{"compound": "ZnPt₂Sc₂", "space_group": "C2/m", "method": "r²SCAN", "lattice constant a [Å]": 6.974, "lattice constant b [Å]": 7.679, "lattice constant c [Å]": 4.227, "density [g/cm³]": 10.06, "mean distance to the nearest neighbour [Å]": 2.635, "mean distance from Pt to its 10 nearest neighbours [Å]": 2.783}
{"compound": "potassium metaborate", "space_group": "I4̄2d", "method": "HSE06+BSE", "refractive index at 589 nm with excitons": 1.787, "measured": "KBO2 (hexagonal, R-3c): refractive index 1.526 (at 589 nm, in the basal plane)"}
{"compound": "Ti₂PbCaO₆", "space_group": "Pmm2", "method": "GGA-PBEsol", "remark": "doubtful", "hole mass (harmonic mean over directions) [m_e]": 1.377}
{"compound": "Zn₃BeTe₄", "space_group": "P4̄3m", "system": "-0.75% biaxial strain in the (111) plane", "method": "PBEsol+D3(BJ)", "remark": "without LO-TO splitting", "highest zone-center phonon [cm-1]": 463}